First-principles data

1. NaGaSi [P-3m1], substitutional Mg on the Na site (Mg_{Na}), 1 out of 18: HSE06 (remark: doubtful: it includes the strain energy of another functional's geometry) substitution energy 0.83 eV
2. MoP₂ [Cmc2₁], substitutional Se on the Mo site (Se_{Mo}), 1 out of 12: r2SCAN substitution energy 4.66 eV
3. SnSi₂Ge₃ [P2₁], substitutional Bi on the Sn site (Bi_{Sn}), 1 out of 4: PBEsol (remark: doubtful) substitution energy 0.87 eV
4. Fe5Co3B4 [Cm], Mn substituting for Fe (site 4 of 5), 1 in 15: PBEsol substitution energy -0.07 eV